- bare θ-TaN(0001), ending in Ta, surface Ta atom (bonded to H and 3 N, and to N and C of the adsorbate; level with the adsorbate-free surface's top heavy atom; one of 2 alike) beside reacted SiMe2(NMe2)2 (split into C4H12NSi (on Ta) and C2H6N (on Ta)), coverage 1.12 per nm²: PBEsol ΔSCF on r2SCAN+rVV10 geometries (remark: its lab check passed, but had no case like this; the surface is metastable, as it has a lower form; other products may be lower) binding energy offset of the tantalum 4f7/2 photoemission peak from the substrate's own peak -0.46 eV